Computed values

Calculations on a neutral As atom on Ge's site in Ge(111) surface covered with adsorbed hydrogen (in-plane supercell area 1.25 nm²) with r²SCAN+rVV10 yield an average bond length between As in the outermost atomic layer and its host neighbors of 2.49 Å, a mean As–host bond length with As one atomic layer below the topmost layer of 2.49 Å, a mean As–host bond length d_avg at a site in the third atomic layer of 2.50 Å, a mean length of the As atom's bonds to the host (in the fourth atomic layer) of 2.50 Å, a mean length of the As atom's bonds to the host (in the eighth atomic layer) of 2.50 Å and a mean length of the As atom's bonds to the host (in the top atomic layer, without that site's H) of 2.48 Å.

Calculations on a neutral As atom on Si's site in bromine-passivated silicon (001) surface with 2×1 periodicity (in-plane supercell area 2.36 nm²) with r²SCAN+rVV10 yield a mean As-host bond distance (As in the 6th atomic layer) of 2.42 Å, a mean length of the As atom's bonds to the host (in the ninth atomic layer) of 2.42 Å and a mean length of the As atom's bonds to the host (in the top atomic layer, without that site's Br) of 2.43 Å.

Calculations on the reaction As (adatom) + P (top layer) → As (top layer) + P (adatom) (incorporation of an adatom) on clean (110)-oriented InP surface (A_cell = 1.47 nm²) with r²SCAN+rVV10 yield a mean length of the As atom's bonds to the host (as an adatom) of 2.79 Å and a mean length of the As atom's bonds to the host (in the top layer) of 2.62 Å.

Calculations on a neutral As atom on Si's site in H-terminated 4H-SiC(0001) (A_cell = 0.98 nm²) with r²SCAN+rVV10 (remark: a state is metallic, and so sensitive to the k-mesh) yield a mean length of the As atom's bonds to the host (in the top atomic layer) of 1.92 Å, a mean length of the As atom's bonds to the host (in the third atomic layer) of 1.93 Å and a mean length of the As atom's bonds to the host (in the fifth atomic layer) of 1.93 Å.